compound & symmetry & case & method & remark & substitutional energy [eV] \\
\hline
Hf2TiC3 & P-3m1 & Zr substituting for Ti, 1 in 4 & optB88-vdW & doubtful: it includes the strain energy of another functional's geometry & -0.1 \\
ScInAlN$_{3}$ & #164 & O$_{\mathrm{N}}$ (next to 6 In), 1 in 24 & r2SCAN meta-GGA & - & -2.3 \\
MgZn$_{2}$Te$_{3}$ & #44 & Al$_{\mathrm{Zn}}$, 1 in 10 & GGA-PBEsol & doubtful & 1.1 \\
YAl$_{3}$N$_{4}$ & #156 & C$_{\mathrm{N}}$ (site 2 of 4), 1 in 16 & GGA-PBEsol & doubtful: it includes the strain energy of another functional's geometry & 4.6 \\
ZrSeTe & #187 & As$_{\mathrm{Se}}$, 1 in 8 & DFT-LDA & - & 1.3 \\
β-carborundum & - & B$_{\mathrm{C}}$, 1 in 16 & PBEsol+D3 & doubtful: it includes the strain energy of another functional's geometry & 2.1 \\
TiMoSSe3 & P3m1 & Sb substituting for Se (site 1 of 3), 1 in 12 & PBE+D3(BJ) & - & 1.4 \\
MoSeS & P-3m1 & As substituting for S (site 1 of 2), 1 in 12 & SCAN & doubtful: it includes the strain energy of another functional's geometry & 1.9 \\